Computed values

formula; symmetry; case; theory; result
orthorhombic La₂MgO₄; #64; (0 1 0) face, terminated by O over La, from the bulk band edges; hybrid DFT (HSE06); CBM depth below vacuum 0.48 eV
Mg2CdZnO4; I-42m; Mg vacancy; r²SCAN with HSE06 band edges; "zero-phonon line energy E_ZPL for capture of an electron by the defect with charge -1 0.94 eV; structural relaxation energy after a defect of charge -1 captures an electron 0.75 eV; mean phonon energy ħω for electron capture at q = -1 52 meV; lower limit on the Huang–Rhys factor for electron capture by a center of charge -1 14.3; classical ΔEb for nonradiative electron capture at charge -1 0.01 eV"
elpasolite BiCs₂F₆Na; #225; (1 0 0) face, terminated by NaBiF₄ over Cs₂F₂, from the bulk band edges; DFT (r2SCAN); CBM depth below vacuum 0.31 eV
Ta₀.₂₅Ti₀.₇₅Fe₂; #194; randomly mixed alloy; DFT (r2SCAN); "mean abs. μ_spin in Ti spheres 0.98 μ_B; mean abs. μ_spin in Ta spheres 0.47 μ_B; mean abs. μ_spin in Fe spheres 2.50 μ_B"